Simulation summary

| Formula | System | Theory | Remark | Result |
|---|---|---|---|---|
| an O vacancy near the interface of amorphous La2O3 on amorphous HfO2 | 0.4 Å into the amorphous La2O3 from interface 2, at a site bonded to 1 Hf + 3 La, Fermi level at the VBM of amorphous La2O3, against O2 molecules | HISS | one site in one model; not checked against measurements | formation energy (charge +1) 2.38 eV; formation energy (charge 0) 6.74 eV |
| interstitial O in amorphous Ga-Zn oxide (Ga:Zn = 5:1) | at a site where it rests at charge 0 as a peroxide ion, with O bonded to Ga at 1.90 Å, Ga at 2.23 Å, Zn at 2.36 Å, and O bonded to Ga at 1.96 Å, Ga at 2.08 Å, Fermi level at the conduction band minimum, against ½O2 | r2SCAN | a learned potential made the glass; not checked against measurements, and a related check on crystals missed; one site in one model; a lower form exists | formation energy (charge -2) -2.08 eV |
| interstitial O near the a-HfO2/a-In3GaZn2O8 interface | 5.1 Å past interface 1 into the amorphous HfO2, for q = +2 bound to 3 Hf + 1 O, for q = -2 bound to 3 Hf, E_F at the a-In3GaZn2O8 valence-band edge, reference O2 molecules | HSE06 | one site in one model; the defect moves or rebonds away from this site; a charge may be bound only by the small cell; not checked against measurements | formation energy (charge +1) 1.11 eV |
| O vacancy near the amorphous La2O3/amorphous SiO2 interface | layer: amorphous SiO2, distance from interface 2: 4.6 Å, bonded atoms: 2 Si, Fermi level: VBM of a-La2O3, reference: O2 molecules | HISS | one site in one model; the defect moves or rebonds away from this site; not converged with the cell's size; an unsure charge correction; not checked against measurements | formation energy (charge +2) -2.71 eV |
| interstitial O near the a-HfO2/a-InGaZn4O7 interface | in a-HfO2 0.1 Å from interface 2, bound to 1 O at charge +2, to 2 Hf + 1 In at charge -2, Fermi energy at the a-InGaZn4O7 valence-band edge, against the isolated O2 molecule | HISS | one site in one model; the defect moves or rebonds away from this site; not converged with the cell's size; not checked against measurements | formation energy (charge -2) 5.15 eV |
| N substituting for O near the a-SiO2/a-InGaZnO4 interface | 0.3 Å into the amorphous SiO2 from interface 1, at a site bonded to 1 In + 1 Si + 1 Zn, Fermi level at the VBM of amorphous InGaZnO4, against N2 molecules and O2 molecules | HISS | one site in one model; includes a wider rearrangement of the stack; not converged with the cell's size; not checked against measurements | formation energy (charge +3) -1.78 eV; formation energy (charge +2) 0.92 eV; formation energy (charge -1) 7.70 eV |
| vacancy on a Si site near the interface of pseudomorphic Si on Si0.75Ge0.25(001) | 7.4 Å into the Si from interface 1, at a site bonded to 4 Si, Fermi level at the VBM of Si0.75Ge0.25, against Si | r2SCAN | one site in one model; not checked against measurements | formation energy (charge +2) 4.41 eV; formation energy (charge +1) 4.17 eV; formation energy (charge 0) 4.05 eV; formation energy (charge -1) 4.38 eV; formation energy (charge -2) 4.95 eV |
| PF adsorbed on the Al-terminated NiAl(100) surface | - | RPBE//rev-vdW-DF2 | the same calculation in rev-vdW-DF2 missed its lab check; some starts fell apart, so it may be short-lived | formation energy (against HF(g), PH3(g) and H2(g)) -1.83 eV |